Calculated properties

crystal	system	theory	remark	Mo 3d initial-state CLS (binding-energy scale, perfect-crystal reference) of one atom at a distance of 1.7 Å from the defect centre [eV]	initial-state S 2p core-level shift (CLS) in binding energy vs. pristine bulk, mean over 2 atoms 2.7 Å from the defect centre [eV]	initial-state Mo 3d core-level binding-energy shift relative to the perfect crystal (single atom 2.8 Å from the defect center, lower value of the 2 inequivalent sites at that distance) [eV]	initial-state Mo 3d core-level binding energy shift relative to the pristine crystal for an atom 2.8 Å from the defect center (higher value of 2 inequivalent site types at that distance) [eV]	initial-state S 2p core-level binding-energy shift relative to the perfect crystal (single atom 3.4 Å from the defect center, lower value of the 2 inequivalent sites at that distance) [eV]	initial-state S 2p core-level binding energy shift relative to the pristine crystal for an atom 3.4 Å from the defect center (higher value of 2 inequivalent site types at that distance) [eV]
2H-molybdenum disulfide	Se substituting for S paired with F substituting for S, 2H polytype, at the measured lattice, charge +1	DFT-r2SCAN	such values missed their lab check, which had only other elements	0.69	0.43	0.35	0.72	0.43	0.49